Calculated properties

C3NZr4 (space group Pm-3m) by PBE → alloy formation enthalpy from the Fm-3m parent compounds ZrN and ZrC -39.77 meV/atom
CN3Zr4 (space group Pm-3m) by PBE → alloy formation enthalpy from the Fm-3m parent compounds ZrN and ZrC -29.40 meV/atom